Q: What does r2SCAN meta-GGA give for an O vacancy with added H near the interface of SiO2 on 4H-SiC(11-20) (0.6 Å into the amorphous SiO2 from interface 1) (remark: one site in one model; the passivant doesn't stay bonded at the defect; the same calculation in HSE06 missed its lab check)?
A: The transition level above valence band of 4H-SiC (+1/-1) is 1.20 eV.